{"compound": "diamond cubic silicon", "system": "Zn_Si–Te_Si, charge +1, spin 1/2, about Cs symmetry, nucleus: Te with 3 Si at 2.58 to 2.59 Å and 1 Zn at 2.69 Å, part of the defect, 3.94 Å from the atom with the most spin", "method": "r2SCAN on HSE06 geometries", "remark": "probably depends on the cell's size; the isotropic part lacks core polarization; in a test radical the isotropic part was over 25% off the all-electron value", "isotropic ¹²⁵Te hyperfine coupling a [MHz]": 19.8, "anisotropic ¹²⁵Te hyperfine constant b (A∥ = a + 2b) [MHz]": -6.13}